First-principles data

compound	case	functional	remark	log₁₀ of the reaction probability per gas-surface collision at 300 °C, without blocking by the layer
NH3* → NH2* + H* on Mo(110) already carrying 6.2 × 10¹⁴ I adatoms/cm²	slab cell with a surface area of 1.12 nm²	harmonic transition-state theory on rev-vdW-DF2	this method missed its lab check on clean surfaces' barriers; any barrier to entering the layer is left out	-3.6
reaction IrCp(CO)2* → IrCp(CO)* + CO* on Ir(211) precovered with 7.7 CO per nm²	slab cell with a surface area of 1.82 nm²	harmonic transition-state theory on RPBE//rev-vdW-DF2	may be too fast, as any rise to the separated fragments isn't counted	-14.0
HCOOH* → HCO* + OH* step on chd-precovered Ru(0001) (1.9 chd nm⁻²)	1.59 nm² cell, chd: 1,3-cyclohexadiene	harmonic transition-state theory on rev-vdW-DF2	this method missed its lab check on clean surfaces' barriers; any barrier to entering the layer is left out	-0.2
reaction Rh(EtCp)(CO)2* → Rh(cyclo[C(CHCH3)CHCHCHCH])(CO)2* + H* on Rh(111) precovered with 7.6 CO per nm²	slab cell with a surface area of 1.57 nm²	harmonic transition-state theory on optB88-vdW//rev-vdW-DF2	the same calculation in rev-vdW-DF2 missed its lab check on clean surfaces' barriers; any barrier to entering the layer is left out; may be too fast, as any rise to the separated fragments isn't counted	0.0
the reaction PtF6* → PtF5* + F* on Si-terminated PtSi(011) (axes b < a < c) precovered with 3.8 CH3 per nm²	1.58 nm² cell	harmonic transition-state theory on RPBE//rev-vdW-DF2	any barrier to entering the layer is left out; no saddle, as the path falls straight to the products; may be too fast, as any rise to the separated fragments isn't counted; further bonds break past the saddle	0.0
the reaction MoF6* → MoF5* + F* on Si-terminated tetragonal MoSi2(112) precovered with 14.5 F per nm²	1.24 nm² cell	harmonic transition-state theory on RPBE//rev-vdW-DF2	the layer has a lower arrangement that the search missed; the surface itself rearranges; counts from the reactant's rearranged layer; the top may be too high, as its layer is in a higher form than the reactant's; may include a further rebuilding of the surface; any barrier to entering the layer is left out; no saddle was found on the path	-8.9
reaction Cu(P(CH3)3)(acac)* → Cu(P(CH3)3)* + acac* on Al-terminated θ-CuAl2(001) precovered with 16.4 H per nm²	1.83 nm² cell, acac: acetylacetonate	harmonic transition-state theory on optB88-vdW//rev-vdW-DF2	the same calculation in rev-vdW-DF2 missed its lab check on clean surfaces' barriers; the surface itself rearranges; the layer rearranges into a higher form than its reference, and a lower one may exist; may include a further rebuilding of the surface; may be too fast, as any rise to the separated fragments isn't counted; further bonds break past the saddle	0.0
SiH2I2* → SiHI2* + H* over Ni/Si-terminated NiSi(111) carrying 1.9 dmap/nm²	1.54 nm² cell, dmap: 1-dimethylamino-2-propoxide	harmonic transition-state theory on RPBE//rev-vdW-DF2	the layer has a lower arrangement that the search missed	-6.5